formula; space group; system; method; remark; result
amorphous oxide of Ga and Zn in the atomic ratio 1:5; -; "Ga atom (bonded to 4 O; 3.59 Å from the defect) at interstitial H (charge -1; as H on metal; nearest metals Zn at 1.7 Å, Zn at 1.8 Å, Zn at 2.8 Å, Zn at 3.3 Å and Zn at 3.4 Å)"; LAK on r2SCAN geometries; "such values missed their lab check; a learned potential made the glass; usually not the lowest form at this charge"; gallium-71 quadrupolar coupling C_Q 7.8 MHz
bare Al(111) facet; -; reaction CoCp(CO)2 → Co(C5H5)(CO)* + CO* (dissociative adsorption), 1.10 nm² slab cell; rev-vdW-DF2//r2SCAN+rVV10; not checked against measurements; "adsorption energy before reaction (negative if bound) -1.41 eV; reaction energy with the separated reactants as the zero of energy, to the product -0.65 eV; reaction energy at the most stable site found, from separated reactants to product -0.74 eV"
monoclinic HfO2; #14; Va_O-Va_O associate, on O bonded to 4 Hf at 2.20 Å on average and O bonded to 3 Hf at 2.08 Å on average, magnetization 1 μB per cell at charge +1 and 0 μB per cell at charge 0; HISS; such barriers missed their lab check, and real ones can be far lower; "classical activation energy for electron capture at charge +1, from the CC diagram 0.34 eV; Marcus barrier for electron capture in charge state +1 0.28 eV"
Mo; Im-3m; Mg-C pair (Mg on Mo's site and interstitial C), 108-site supercell, 1.97 Å apart, sharing 4 host neighbours, C beside 5 Mo; r²SCAN; -; nearest C–Mo separation 1.95 Å
bare W(110); -; N atom (bonded to N and O, and to 2 W of the surface) of intact adsorbed N2O, coverage 0.88 per nm²; r2SCAN ΔSCF on r2SCAN+rVV10 geometries; "not checked against measurements; at best metastable, as a reacted form is lower"; "core-level N 1s binding-energy shift (relative to N bonded to N and O in gaseous N2O, after adding the adsorbate-free surface's work function) -7.82 eV; initial-state part of the N 1s shift (relative to N bonded to N and O in gaseous N2O, after adding the adsorbate-free surface's work function) -2.21 eV; final-state (screening) part of the N 1s shift (relative to N bonded to N and O in gaseous N2O, after adding the adsorbate-free surface's work function) -5.61 eV"
Ir(C2H4)2(acac) adsorbed on Ir(211) precovered with 2.2 B per nm²; -; 1.82 nm² cell, acac: acetylacetonate; optB88-vdW//rev-vdW-DF2; "the same calculation in rev-vdW-DF2 missed its lab check on clean surfaces; it may split as it lands"; "E_ads (negative if bound) -3.07 eV; shift in adsorption energy vs. the clean surface (positive if weaker) 0.03 eV"
V-doped SiGe (F-43m, 3.7×10²⁰ cm⁻³, 1.56% of Ge sites substituted); -; ordered alloy phase, periodic dopants in the neutral charge state, undoped r2SCAN lattice vectors, spin-orbit effects omitted; TASK on r2SCAN geometries; the same calculation in HSE06 missed its lab check; computed change in Eg with doping (host-like valence edge to host-like conduction edge) 0.056 eV
H-decorated V_N near the interface between Si3N4 and the polar GaN surfaces; -; in the GaN, 6.0 Å away from interface 2 with Si3N4, nitrogen face (000-1); HSE; "one site in one model; the passivant doesn't stay bonded at the defect; not checked against measurements"; energy of reaction for passivation, with the atomic chemical potential fixed by H2 molecules and EF at the centre of the GaN band gap (negative if energy is released) 0.27 eV